Simulation summary

Crystal; Space group; System; Method; Remark; Maximum zone-center phonon frequency (no LO-TO splitting) [cm-1]
stannite Cu2CdGeTe4; -; [001] axis strained uniaxially by +0.8%; PBEsol; without LO-TO splitting; 220
lanthanum copper oxytelluride (LaCuOTe); P4/nmm, #129; -; r2SCAN; without LO-TO splitting; 409